amorphous HfO2 with 6.7 OH per nm², etch step *Hf + *OH + HF(g) + NH3(g) → *Hf-F + H2O(g) + NH3(g) (HF turning OH into H2O, with NH3 as the proton's relay), 1.19 nm² cell | r2SCAN+rVV10 (remark: one patch of a glass that a learned potential made) | zero-point correction to the co-adsorption energy of both molecules before reaction 0.17 eV | zero-point correction to the reaction energy (from the separated reactants to the separated products) 0.02 eV
(10-10)-oriented β-Si3N4 covered by NH2 and NH species at respective areal densities of 4.5 and 4.5 per nm², etch step (*N)3Si(NH2) + HF(g) + NH3(g) → (*N)3SiF + NH3(g) + NH3(g) (HF replacing NH2, with NH3 as the proton's relay), 1.32 nm² cell | r2SCAN+rVV10 (remark: a proton is already shared or passed in the adsorbed state) | zero-point correction to the co-adsorption energy of both molecules before reaction 0.19 eV
amorphous SiO2 with a surface OH concentration of 4.1 × 10¹⁴ cm⁻², etch step (*O)3Si(OH) + HF(g) + NH3(g) → (*O)3SiF + H2O(g) + NH3(g) (HF replacing OH, with NH3 as the proton's relay), at a site where one Si atom starts bonded to O at 1.60, O at 1.63, O at 1.64, O at 1.64 Å, 1.45 nm² cell | r2SCAN+rVV10 (remark: a proton is already shared or passed in the adsorbed state; one patch of a glass that a learned potential made; one site of one small amorphous model; the surface is metastable, as it has a lower form) | zero-point correction to the co-adsorption energy of both molecules before reaction 0.18 eV